Ni2AuSn4 (R-3m) / r²SCAN + SOC (remark: not checked against measurements) / (ρ₀λ)_a, constant mean free path 10.7 ×10⁻¹⁶ Ω m² / ρ₀λ product along c (constant mean free path approximation) 25.1 ×10⁻¹⁶ Ω m² / directionally averaged resistivity–mean free path product, constant-λ approximation 13.2 ×10⁻¹⁶ Ω m²
cubic Sc2O3 (Ia-3), F on O's site, net spin 0 μB at charge +1 and 1 μB at charge 0 / HISS (remark: from an extrapolated curve; such values missed their lab check) / Franck–Condon shift d_FC in charge state 0, from the geometry of charge state +1 1.20 eV / S_HR in charge state 0, from the geometry of charge state +1 25